## ScOCl, sheet
HSE06 results
E_vac − E_CBM: 3.32 eV

## CaTiN2 (Pmmn), (100) surface, 7.2 Å film
PBEsol results
E_vac − E_CBM: 2.19 eV

## SnCaBa, film with its surfaces parallel to the (001) planes, about 10 Å thick, with Mg for the outermost Ba
r2SCAN results
E_vac − E_CBM: 2.93 eV

## CaBa₂SeO₆(110) (Fm3̄m), 5.8 Å film
HISS+SOC results
E_vac − E_CBM: 2.44 eV

## AcCsSSe(112̄0) (R3m), 6.7 Å film
sX-LDA results
E_vac − E_CBM: 2.07 eV

## Mg2GeSi2O8 (C2/m), (001) surface, 7.6 Å film
PBEsol results
E_vac − E_CBM: 4.55 eV

## Ga2V2O7 (C2/m), (110) surface, 14.6 Å film
SCAN+rVV10 results
E_vac − E_CBM: 4.58 eV

## Zn₂SiO₄(100) (I4̄2m), 11.8 Å film
HSE06 results
E_vac − E_CBM: 4.78 eV

## ordered In₀.₈₇₅Ga₀.₁₂₅Se₀.₆₂₅S₀.₃₇₅ (Pm), atomically thin sheet, 2 layers
HSE06+D3(BJ) results
remark: doubtful
E_vac − E_CBM: 4.18 eV

## LiScSi2O6 (C2/c), (001) surface, 10.1 Å film
PBEsol results
E_vac − E_CBM: 3.04 eV

## Mn₂PbCl₆(112̄0) (P3̄1m), 9.7 Å film
HSE06 results
E_vac − E_CBM: 3.22 eV

## Mg2BN2Br, (010) film, about 10 Å thick, with P for the outermost B
r2SCAN results
E_vac − E_CBM: 2.72 eV

## ordered Ga₀.₄Al₀.₆P₀.₆Sb₀.₄(100) (Imm2), 8.1 Å film
r2SCAN results
E_vac − E_CBM: 4.06 eV

## AgPdO₂(100) (C2/m), 11.5 Å film
r2SCAN results
E_vac − E_CBM: 3.93 eV

## ZnMg₂O₃(100) (P4/nmm), 9.0 Å film
PBEsol+D3(BJ) results
E_vac − E_CBM: 3.18 eV

## InYO₃(100) (Pnma), 8.7 Å film
r2SCAN+rVV10 results
E_vac − E_CBM: 3.75 eV

## RbIO₂F₂(100) (Pca2₁), 4.2 Å film
r2SCAN results
E_vac − E_CBM: 2.37 eV

## RbCsHOCl(010) (Cm), 6.5 Å film
N12 results
E_vac − E_CBM: 1.86 eV

## CrRaS₂, film with its surfaces parallel to the (001) planes, about 9 Å thick (on the ordered crystal's own axes), with Te for the outermost S
HSE06 results
remark: doubtful
E_vac − E_CBM: 4.09 eV

## AlSiTe (R-3m), sheet, 1 layer
rVV10 results
E_vac − E_CBM: 3.53 eV

## InCuMg₂S₄(100) (I4̄2m), 11.2 Å film
HSEsol results
E_vac − E_CBM: 3.49 eV

## SrCF(010) (C2/m), 6.1 Å film
r2SCAN results
E_vac − E_CBM: 0.70 eV

## CuAsO₂ (P1̄), atomically thin sheet, 2 layers
PBEsol+D3(BJ) results
E_vac − E_CBM: 3.12 eV

## Sc2Zn2O5 (P-3m1), (10-10) surface, 5.5 Å film
PBEsol results
E_vac − E_CBM: 4.51 eV

## GaYN₂(112̄0) (P3m1), 7.0 Å film
r2SCAN results
E_vac − E_CBM: 2.00 eV

## Ga₄HgAs₄S(112̄0) (R3m), 8.0 Å film
r2SCAN+rVV10 results
E_vac − E_CBM: 3.89 eV

## InScS₂(112̄0) (P6₃/mmc), 7.3 Å film
r2SCAN results
E_vac − E_CBM: 2.99 eV

## LiCNS(010) (Pnma), 7.3 Å film
vdW-DF3-opt2 results
remark: doubtful: the cells may differ in a second way, such as a distortion that only some of them made, so their differences needn't come from the stated change
E_vac − E_CBM: 2.30 eV

## HfTeH₂(112̄0) (R3m), 8.9 Å film
sX-LDA results
E_vac − E_CBM: 4.10 eV

## NaRb₂P(101̄0) (P6₃/mmc), 4.6 Å film
r2SCAN+SOC results
E_vac − E_CBM: 1.42 eV

## ordered In₀.₈Al₀.₂N(010) (Cm), 3.4 Å film
r2SCAN+D3(BJ) results
remark: doubtful: the cells may differ in a second way, such as a distortion that only some of them made, so their differences needn't come from the stated change
E_vac − E_CBM: 3.92 eV

## PtPS(001) (P2₁3), 11.6 Å film
r2SCAN+D3(BJ) results
E_vac − E_CBM: 5.21 eV